Compound, Symmetry, Case, Theory, Remark, Result, lab value
cubic indium arsenide, "F4̄3m, No. 216", ε_biax = +2.4% in the (111) plane, PBE, -, energy relative to the unstrained structure 9.764 meV per atom; mean biaxial stress (tension positive) 2.328 GPa, -
MnNiSe₂, "P3̄m1, No. 164", under 2.5 GPa pressure, PBE, -, calculated E_gap 0.0 eV, -
SnSi3C4, P-43m, -1% uniaxial strain along [111], GFN1-xTB (tight binding), without LO-TO splitting, highest phonon wavenumber at q = 0 (without LO–TO splitting) 738 cm^-1, -
wurtzite aluminum antimonide, -, -, LDA, -, arithmetic mean of the Voigt and Reuss shear moduli 29.69 GPa; Young's modulus (Voigt–Reuss–Hill average) 75.90 GPa; C11 101.0 GPa; C12 39.61 GPa; C13 28.74 GPa, "AlSb (F-43m): shear modulus = 32.5 GPa (isotropic average), Young's modulus = 83 GPa (polycrystal, 298 K)"
GeSc₂Se₂Te₂, "I4̄m2, No. 119", ε_biax = +0.8% in the (001) plane, vdW-DF-cx, doubtful: the gap is so narrow that the bands may be crossed or inverted, calculated direct band gap 0.266 eV, -
Nb₂CSi, "Pmmn, No. 59", -, vdW-DF, doubtful: it includes the strain energy of another functional's geometry, ΔEf -0.3 eV/atom, -
MnFe₅, "P3̄m1, No. 164", ε_biax = +0.75% in the (0001) plane, MACE-MPA-0 (machine-learned potential), -, atomic volume 12 Å3/atom, -
Mg₂CdZnO₄, "P4/mmm, No. 123", ε_biax = -1% in the (100) plane, PBE, -, wavenumber of the lowest-lying optical phonon at the Brillouin zone centre (negative if imaginary) 90.33 cm^-1, -